DFT results

Within PBEsol, the (001) facet of CrAsTe (space group #198) (d_slab = 12.5 Å) is found to have an electron affinity of 4.57 eV.
The (010) surface of Ba2HfOS3 (space group Immm) (10.0 Å film) was studied in HSEsol, where its electron affinity equals 2.34 eV.
Within WC, the (100) facet of ordered Mg0.4Cd0.6Se0.4Te0.6 (space group #119) (d_slab = 8.9 Å) is found to have an electron affinity of 3.93 eV.
A sheet of BiInSb2Te6 was studied in r2SCAN (remark: doubtful), where its electron affinity equals 4.80 eV.
Within HSE06, the (001) facet of Pb2CdS3 (space group #71) (d_slab = 6.1 Å) is found to have an electron affinity of 4.12 eV.
Within LDA, a nanosheet of Hf2TiS4Se2 (space group #12) (2 layers thick) is found to have an electron affinity of 5.61 eV.
Within BEEF-vdW, the (010) facet of ordered Ga0.5Al0.5BP2 (space group #8) (d_slab = 5.2 Å) is found to have an electron affinity of 5.67 eV.
Within optB86b-vdW, the (100) facet of SnGeSi4 (space group #119) (film thickness: 8.0 Å, termination: H) is found to have an electron affinity of 3.66 eV.